Simulation summary

r2SCAN+D3(BJ)-ATM gives Nb substituting for Ta in K4Ta3BiO12 (Im-3m) (1 in 6) a substitution energy E_sub of 0.78 eV.
r2SCAN+D3(BJ)-ATM gives Ga incorporated on the Nb sublattice in A15 Nb3Te (substitution level 1/24) (remark: doubtful) a substitution energy E_sub of 1.56 eV.
DFT-PBEsol gives Bi incorporated on the Se sublattice (3-fold site) in KCuZrSe3 (Cmcm, No. 63) (substitution level 1/18) a substitution energy E_sub of 2.64 eV.
SevenNet-0 (machine-learned potential) predicts that Lu incorporated on the Hf sublattice (site 2 of 4) in Hf4S3Se4Te (P3m1, No. 156) (substitution level 1/12) (remark: doubtful: it includes the strain energy of another functional's geometry) has a substitution energy E_sub of -0.27 eV.